According to mTASK, orthorhombic intermetallic Fe2PtCo3Ir2 [Pmmm, No. 47] (in the Fe2PtPd3Ir2 lattice) has a density of electronic states g(E) within roughly 0.2 eV on either side of the Fermi level of 0.547 states/eV per atom, a spin polarization ratio near the Fermi energy of -50.13 % and a highest spin magnetic moment among all atomic sites of 3.515 μ_B.

According to optB88-vdW, orthorhombic niobium molybdenum boride NbMoB2 [Amm2, No. 38] has a density of electronic states g(E) within roughly 0.2 eV on either side of the Fermi level of 0.398 states/eV per atom and an average Fermi velocity of 5.405 10⁵ m/s.

According to r2SCAN meta-GGA, tetragonal aluminum germanide Al8Ge [I4/mmm, No. 139] has a density of electronic states g(E) within roughly 0.2 eV on either side of the Fermi level of 0.378 states/eV per atom.

According to mBEEF, tetragonal intermetallic V5Ru2Fe [I4/mmm, No. 139] (+1% [001] uniaxial strain) has a density of electronic states g(E) within roughly 0.2 eV on either side of the Fermi level of 0.715 states/eV per atom.

According to LDA (VWN), gamma-AlTi (-1% [001] uniaxial strain) has a density of electronic states g(E) within roughly 0.2 eV on either side of the Fermi level of 0.933 states/eV per atom and an average Fermi velocity of 3.587 10⁵ m/s.

At the rev-vdW-DF2 level, TaW2S6 [Cm] (+1.6% uniaxial strain along [010], other dimensions held) shows a density of electronic states g(E) within roughly 0.2 eV on either side of the Fermi level of 0.313 states/eV per atom, an elastic strain energy of 2.919 meV atom⁻¹ and a uniaxial stress (+ tensile, − compressive) of 3.388 GPa.

According to GGA-PBEsol, orthorhombic cobalt nickel silicide CoNiSi2 [Pmc2_1, No. 26] (under biaxial strain of +0.5% in the (001) plane) has a density of electronic states g(E) within roughly 0.2 eV on either side of the Fermi level of 0.337 states/eV per atom, an elastic strain energy of 0.550 meV atom⁻¹ and a ⟨σ∥⟩ (tension positive) of 1.470 GPa.

According to r2SCAN meta-GGA, orthorhombic intermetallic TaAu2Pd [Pmmn, No. 59] (in the TaPt2Pd lattice) has a density of electronic states g(E) within roughly 0.2 eV on either side of the Fermi level of 0.525 states/eV per atom.